{"compound": "H-substituted InGaZnO4 (R3m, 2.78% of the O sublattice, 1.4×10²¹ cm⁻³)", "system": "crystal with Ga and Zn in separate layers, periodic array of neutral dopants, site beside 1 Ga and 3 Zn, at the undoped r2SCAN lattice, second-lowest competing form, moved to the site beside 1 Ga and 3 In, site symmetry m", "method": "DFT (r2SCAN)", "remark": "not checked against measurements", "energy relative to the preferred form with site symmetry m [eV]": 0.48, "mean nearest-neighbor distance of H [Å]": 2.212, "shortest nearest-neighbor distance of H [Å]": 2.106, "longest nearest-neighbor distance of H [Å]": 2.455, "displacement of H from the lattice site [Å]": 0.20}
{"compound": "Pca2₁ Hf0.5Zr0.5O2 with Y on 3.12% and Ta on 3.12% of the cation sites", "system": "stress-free, single Hf15Zr15YTaO64 special quasirandom structure, collective polarization reversal through the nonpolar tetragonal intermediate", "method": "r2SCAN+rVV10", "remark": "not checked against measurements", "switching barrier [meV per formula unit]": 57.1, "energy of the reversed state relative to the start, with the dopants left in place [meV per formula unit]": -1.2, "spontaneous polarization (half the charge switched along c) [μC/cm²]": 53.4}